DFT results

Calculations on the band of the rock of CH3 bonded to C (mixed with the rock of CH2 bonded to C and N; the 2nd highest in wavenumber of 3 such; one mode per cell) at the reacting site after the step Ge-H* + Hf(NEtMe)4 → Ge-Hf(NEtMe)3* + HNEtMe on H-saturated Ge(100)-2×1 (two H per dimer, one on each Ge) (cell covering 1.3 square nanometres) with r2SCAN+rVV10 (remark: not checked against measurements; the product may have lower forms) yield an infrared intensity (per cell, field normal to the surface) of 0.2 km/mol.
Calculations on Ga-site-doped GaSb (F-43m) with 5.5×10²⁰ Hg atoms per cm³ (3.12% of that sublattice) (ordered doping with neutral centers, lattice parameters constrained to undoped r2SCAN+rVV10 values, excluding spin-orbit coupling) with TASK on r2SCAN geometries (remark: not checked against measurements) yield a number of free holes per dopant of 1.
Calculations on the aqueous cleavage of the Mo-O bond of MoO2(OH)-OMoO2OH (a cluster model of MoO3) by OH⁻ (4 further explicit waters, etchant at 1 mol/L, hydrolysis) with PBE0-D3(BJ)/SMD//B3LYP-D4 (remark: this method missed its lab check; the change with temperature is unreliable; the metal has fewer neighbors than in many solids, so may react far more easily than its film; the metal may hold too few waters; ωB97M-V's barriers on metals are below measured ones; forms with a further bridge, which can be much lower, were left out) yield a log10 of the Eyring rate per bond in s⁻¹ (80 °C, 1 mol/L of etchant) of 4.4.
Calculations on an O atom (bonded to 3 Ga; 3.22 Å from the defect) at an O vacancy (charge 0; the missing O was bonded to 2 Ga and 2 Zn; nearest metals Zn at 1.6 Å, Zn at 1.6 Å, Ga at 1.9 Å, Ga at 2.5 Å and Ga at 3.5 Å) in amorphous oxide of Ga and Zn in the atomic ratio 2:1 with HSE06 on r2SCAN geometries (remark: such values missed their lab check; a learned potential made the glass) yield a quadrupole coupling C_Q of ¹⁷O of 5.09 MHz.
Calculations on Ga migration by the interstitial mechanism in zinc-blende ZnS (space group F-43m) (path: the lowest for long-range travel, charge +3) with PBEsol (remark: not checked against measurements) yield a migration barrier of 1.90 eV.
With HISS, we obtain for V_Ga near the interface of pseudomorphic In0.5Ga0.5As on InP(001) (depth 2.3 Å in In0.5Ga0.5As from interface 1, 4 As nearest neighbours) (remark: one site in one model; a metastable level in HSE06; the defect moves or rebonds away from this site; the same calculation in HSE06 missed its lab check) a transition level above valence band of In0.5Ga0.5As (+3/+2) of 0.39 eV.
With LDA, we obtain for a perovskite cell of 8 BaTiO3 units with co-substitution of 2 Ba by La and 2 Ti by Ga (one SQS configuration, stress-free cell, SG Cm, axes ordered a ≤ b ≤ c (pseudocubic), single domain, 0 K, fixed strain) (remark: the same calculation in r2SCAN+rVV10 missed its lab check; seems to include a switch that may be irreversible; the cell is polar, so this may be a frozen ferroelectric's response) a permittivity between fields of ±1 MV/cm (along a) of 167, a polarization induced by 1 MV/cm (along a, in the stiffer sense) of 11.37 μC/cm², an energy density stored at 1 MV/cm (along a, in the stiffer sense) of 4.44 J/cm³, a polarization induced by 1 MV/cm (along a, in the softer sense) of 18.00 μC/cm² and an energy density stored at 1 MV/cm (along a, in the softer sense) of 4.76 J/cm³.
Calculations on Ni on Al's site in rhombohedral LaAlO3 (space group R-3c) (in its lowest form at each charge) with HSE06 (remark: rough, as the host's stress is far from linear; the supercell may bias an open shell's anisotropy; not checked against measurements) yield a change in formation energy at a hydrostatic volume change of -1.5% (charge 0) of 41 meV, a change in formation energy at a hydrostatic volume change of +1.5% (charge 0) of -41 meV, a change in formation energy at +2% biaxial strain in the (001) plane (charge 0) of -122 meV, a change in formation energy at -1% strain under uniaxial stress along [100] in the most favourable orientation (charge 0) of -26 meV and a change in formation energy at +1% strain under uniaxial stress along [100] in the most favourable orientation (charge 0) of -34 meV.
Calculations on a Ga atom (with a share of the trapped electrons; neighbours O at 1.88 and 1.92 Å; H at 1.65 Å; nearest metal Ga at 2.52 Å; 1.15 Å from the defect) at an O vacancy holding one H (charge -1; as H on metal; the missing O was bonded to 2 Ga and 1 Zn; nearest metals Ga at 1.2 Å, Ga at 1.7 Å, Zn at 2.7 Å, Ga at 3.5 Å and Zn at 3.6 Å) in amorphous oxide of Ga and Zn in the atomic ratio 1:1 with r2SCAN ΔSCF (remark: not checked against measurements; a learned potential made the glass; metals trap two of the electrons; without the cell's charged background, about 0.2 eV higher per unit of positive charge) yield a core-level Ga 2p binding-energy shift (relative to its element's mean in the defect-free film) of -0.30 eV.
With RPBE on r2SCAN geometries, we obtain for V migration by the interstitial mechanism in Mo2N (space group I41/amd) (remark: not checked against measurements; the host's order may not be its lowest; the perfect host can distort, which makes this less sure; too small to resolve in some methods) a migration barrier (along [010]) of 0.09 eV and a migration barrier (in all three dimensions) of 0.46 eV.
With HSE06, we obtain for W incorporated on the In sublattice in InGaZnO4 (space group P2/m) (Ga and Zn ordered in rows, charge +1, spin 1, on the In site with 6 O at a mean 2.19 Å, about C2h symmetry, nucleus: O with 1 Ga at 1.99 Å, 1 W at 2.12 Å and 2 In at 2.24 Å, 2.12 Å from the atom with the most spin, mean of 2 alike) (remark: sensitive to the k-mesh) an isotropic ¹⁷O hyperfine coupling a of 0.45 MHz, an axial ¹⁷O hyperfine coupling b (A∥ = a + 2b) of 1.73 MHz, a quadrupole coupling eQVzz/h of ¹⁷O of 1.61 MHz, a field-gradient asymmetry η of 0.54, a net spin on the atom (in its Voronoi cell) of 0.058 electrons and a net p spin on the atom (in its PAW sphere) of -0.002 electrons.
With r2SCAN, we obtain for N incorporated on the O sublattice in rutile GeO2 (M_tot = 1 μ_B at q = +2, M_tot = 0 μ_B at q = +1, metastable state at q = +2) (remark: one charge is never the lowest (negative U); one charge would lose its carrier to a band; from an extrapolated curve; such barriers missed their lab check, and real ones can be far lower) a Marcus capture barrier (electron capture at charge +2) of 0.24 eV, a classical capture barrier from the configuration-coordinate curves (hole capture at charge +1) of 0.65 eV and a Marcus capture barrier (hole capture at charge +1) of 0.63 eV.